formula & symmetry & system & functional & result \\
\hline
YCo3(0001) surface & R-3m, No. 166 & half a layer of Co termination above Y & r2SCAN & outward shift δz of outer Co atoms with respect to mid-slab -0.36 Å \\
CrMoF6 & R-3 & (01-12) surface, ending in F over 2 F & r2SCAN+U & outward shift δz of outer F atoms with respect to mid-slab -0.10 Å \\
C18H14CuN8(010) surface & P-1, No. 2 & N termination above C (out of CH), N, H, H, C, C, H (out of CH), C, C, CNH, H, C and C & r2SCAN+rVV10 & outward shift δz of outer N atoms with respect to mid-slab -4.41 Å \\
Hg5O4Cl2 & Ibam & (130) surface, ending in Cl (out of Hg2Cl) over Cl, HgO2, 2 O, Hg, 2 Hg (out of Hg2Cl) and 2 Hg & r2SCAN & outward shift δz of outer Cl atoms with respect to mid-slab 0.15 Å \\